{"compound": "RbLaCdO3", "space_group": "P21/m", "method": "r²SCAN shifted to the HSE06 gap", "static refractive index n(0)": 1.87, "high-frequency dielectric constant ε∞": 3.51, "n(589 nm)": 1.92, "static electronic birefringence": 0.159, "birefringence Δn at 589 nm": 0.179, "Abbe number Vd": 25}
{"compound": "LaNiPN", "space_group": "P4/nmm", "method": "r2SCAN", "average La Bader charge [e]": 1.75, "average Ni Bader charge [e]": -0.01, "average P Bader charge [e]": 0.20, "average N Bader charge [e]": -1.94}
{"compound": "Ti₃FeN", "space_group": "Cmcm", "method": "r2SCAN", "Drude plasma frequency [eV]": 1.47, "rms Fermi velocity ⟨v_F²⟩^(1/2) [×10⁵ m/s]": 1.61, "interconnect figure of merit ρλ [×10⁻¹⁶ Ω m²]": 40.0, "min. plasma freq. [eV]": 1.01, "Drude plasma energy (maximum over directions) [eV]": 1.92, "ρλ along the most favorable axis [×10⁻¹⁶ Ω m²]": 25.0}
{"compound": "PdCrO₄", "space_group": "Cmmm", "method": "r2SCAN", "electron effective mass along the b axis [m₀]": 0.42, "effective mass of electrons along the crystallographic c axis [m₀]": 1.7, "electron effective mass along the a axis [m₀]": 3.5}